Simulation summary

[HSE06] neighborite (sodium magnesium fluoride), (010) facet, outermost layer F, subsurface Mg, from the bulk band edges: E_vac − E_VBM = 9.72 eV
[r2SCAN+rVV10 with HSE06 band edges] Ag2CdSnSeS3 (space group Cm, #8), Al_Sn defect, growth conditions giving the lowest defect formation energy: defect formation energy with EF halfway between the VBM and CBM = 0.55 eV
[r2SCAN+rVV10] Mg3CdTe4 (space group P-43m), (110) surface, ending in MgCdTe2 over Mg2Te2, from the bulk band edges: conduction band minimum below the vacuum level = 3.66 eV
[r2SCAN+rVV10 with HSE06 band edges] Cd2ZnSe2S (space group Cmc2_1, #36), Vac_Cd defect (remark: further charges may be stable): ZPL energy for electron capture by the -1 charge state = 1.03 eV, Franck–Condon relaxation energy on electron trapping by the -1 charge state = 0.45 eV, mean phonon energy ħω for electron capture at q = -1 = 17 meV, Huang–Rhys factor (lower bound) for electron capture in the -1 charge state = 27.1, classical barrier for nonradiative electron capture in the -1 charge state = 0.18 eV, emission peak energy for radiative electron capture in charge state -1 = 0.58 eV